{"formula": "a-HfO2 (6.7 OH/nm²)", "case": "full inhibitor layer of phenylphosphonic acid (bound by PhPO3H2 + OH* → PC6H5O3* + H* + H2O), 1.19 nm² supercell, coverage of 3.3 molecules/nm²", "xc": "ωB97M-V//r²SCAN+rVV10", "remark": "r2SCAN+rVV10 missed its lab check on layers' densities and losses; one patch of a glass that a learned potential made; the first product reacted further", "average reaction energy per molecule [eV]": -1.87, "ΔE_rxn for re-adsorbing the most weakly bound molecule [eV]": -1.18}
{"formula": "a-SiO2 (4.1 OH/nm²)", "case": "full inhibitor layer of FC6H4NH2 (bound by FC6H4NH2 + OH* → C6H5NF* + H2O), 1.45 nm² supercell, coverage of 3.4 molecules/nm²", "xc": "r²SCAN+rVV10", "remark": "this method missed its lab check on layers' densities and losses; one patch of a glass that a learned potential made; the full layer is unfavourable at 200 °C and 100 Pa; the slab has a lower form; this layer may not form", "average reaction energy per molecule [eV]": 0.19, "ΔE_rxn for re-adsorbing the most weakly bound molecule [eV]": 0.33}
{"formula": "bare W(110) surface", "case": "full inhibitor layer of trichloro(propyl)silane (bound by Si(nPr)Cl3 → SiC3H7* + 3 Cl*), 1.48 nm² supercell, coverage of 1.3 molecules/nm²", "xc": "rev-vdW-DF2//r²SCAN+rVV10", "remark": "r2SCAN+rVV10 missed its lab check on layers' densities and losses", "average reaction energy per molecule [eV]": -4.85, "ΔE_rxn for re-adsorbing the most weakly bound molecule [eV]": -4.92}
{"formula": "a-Si3N4 slab terminated by NH2 (4.3 nm⁻²) and NH (4.3 nm⁻²)", "case": "full inhibitor layer of dichlorodimethylsilane (bound by SiMe2Cl2 + H* → SiC2H6Cl* + HCl), 1.16 nm² supercell, coverage of 2.6 molecules/nm²", "xc": "optB88-vdW//r²SCAN+rVV10", "remark": "r2SCAN+rVV10 missed its lab check on layers' densities and losses; one patch of a glass that a learned potential made; the slab has a lower form", "average reaction energy per molecule [eV]": -0.12, "ΔE_rxn for re-adsorbing the most weakly bound molecule [eV]": 0.04}
{"formula": "bare Cu(111) surface", "case": "full inhibitor layer of butylphosphonic acid (bound by BuPO3H2 → PC4H10O3* + ½ H2), 1.48 nm² supercell, coverage of 5.4 molecules/nm²", "xc": "optB88-vdW//r²SCAN+rVV10", "remark": "r2SCAN+rVV10 missed its lab check on layers' densities and losses", "average reaction energy per molecule [eV]": -1.60, "ΔE_rxn for re-adsorbing the most weakly bound molecule [eV]": -1.60}
{"formula": "clean TiN(100)", "case": "full inhibitor layer of butyltrihydroxysilane (bound by Si(nBu)(OH)3 → SiC4H11O3* + ½ H2), 1.78 nm² supercell, coverage of 5.6 molecules/nm²", "xc": "rev-vdW-DF2//r²SCAN+rVV10", "remark": "r2SCAN+rVV10 missed its lab check on layers' densities and losses; its electronic state is in doubt", "average reaction energy per molecule [eV]": -2.69, "ΔE_rxn for re-adsorbing the most weakly bound molecule [eV]": -2.67}